We ran r2SCAN+rVV10 on CF2 on the bare, symmetric-dimer (2×1)-reconstructed diamond(100) surface (not dissociated, surface concentration 0.99E14 cm-2) (remark: a lower magnetic state wasn't used) and found that its minimum C_ads–C_surf bond length is 1.50 angstrom and its largest change in carbon-fluorine bond length on adsorption is 0.031 angstrom.